DFT results

Tl₂InAlSe₄ (C2) was studied in HSE, where its calculated E_gap equals 2.4 eV.
NbMnCo₄ (F-43m) was studied in r²SCAN, where its intraband plasma frequency equals 3.64 eV, its rms Fermi velocity ⟨v_F²⟩^(1/2) equals 2.73 ×10⁵ m/s, its resistivity–mean free path product (ρλ) equals 11.1 ×10⁻¹⁶ Ω m² and its spin polarisation of the current equals 24 %.
Fe₂CoAlC (P4/mmm) was studied in r²SCAN, where its elastic stiffness constant C11 equals 347 GPa, its elastic stiffness constant C12 equals 90.1 GPa, its elastic stiffness constant C13 equals 75.8 GPa, its elastic stiffness constant C33 equals 358 GPa, its elastic stiffness constant C44 equals 65.0 GPa and its elastic stiffness constant C66 equals 80.6 GPa.
Within r²SCAN, Ba2Au3Al5 (Ibam) is found to have a number of electrons in occupied 5p states per Ba atom of 6.0, a mean energy of the filled barium 5p states measured from the Fermi level of -13.24 eV, a number of electrons in occupied 5d states per Au atom of 9.6, a mean energy of the filled gold 5d states measured from the Fermi level of -5.15 eV, a number of electrons in occupied 3p states per Al atom of 2.5 and a mean energy of the filled aluminum 3p states measured from the Fermi level of -2.76 eV.
WOCl₃ (P4₂/mnm) was studied in r²SCAN+U+rVV10, where its ΔHf equals -1.3 eV/atom. Experimentally, WOCl3 (phase not stated) has a formation enthalpy of -694.1 kJ/mol (single crystal).
Within r²SCAN, ZrTiPd14 (P4/mmm) is found to have an abs. cross section per particle volume (small sphere in water, 400–700 nm) of 12 μm²/μm³ and an abs. cross section per particle volume (small sphere in water, 700–1350 nm) of 4.2 μm²/μm³.
BaAuZn₂P (I4mm) was studied in r²SCAN, where its worst-axis resistivity scaling figure of merit ρ0 × λ equals 97.4 ×10⁻¹⁶ Ω m².
Zr₁₂Co₆In (Im-3) was studied in r²SCAN, where its calculated E_gap equals 0.0 eV.